compound & case & theory & remark & lower bound of log10 of the WC(0001)-to-Si$_3$N$_4$ uptake-rate ratio at 550 °C & upper bound on log10(r_WC(0001)/r_Si$_3$N$_4$) at 550 °C \\
\hline
bare WC(0001), ending in W versus amorphous Si3N4 with 4.3 NH2 and 4.3 NH per nm² & initial uptake of MoF6 with no inhibitor, precursor supplied at 10 Pa & transition-state theory on optB88-vdW//r2SCAN+rVV10 (no better than guessing on published processes) & r2SCAN+rVV10 missed its lab check on sticking probabilities; first steps on ideal surfaces, not a film's selectivity; one patch of a glass that a learned potential made; the limits are for a further step that takes 1 s or no time; the slab has a lower form; this approach missed its lab check on selectivity; uptake on WC(0001) may be too high & 1.4 & 2.4 \\